When tin substituted for silicon at the (113) twin boundary in C54-structured TiSi$_{2}$ (substituting on the most compressed Si site, one solute atom per 0.72 nm², with a the shortest axis and c the longest) is calculated with r2SCAN (remark: not checked against measurements), the segregation energy from a substitutional site in bulk TiSi2 (negative if bound) is 0.50 eV.
When Ru substituting for Ti at the coherent interface of C54 TiSi2(001) with O-terminated α-quartz SiO2(0001) (one solute atom per 0.59 nm², matched at 1:1 surface cells, rotated by 0.1°, SiO2 strained by -2.9% and -3.4%, with a the shortest axis and c the longest) is calculated with r2SCAN (remark: not checked against measurements; an idealized interface, with no sites tried inside the SiO2), the segregation energy from a substitutional site in bulk TiSi2 (negative if bound) (most stable site) is -0.43 eV.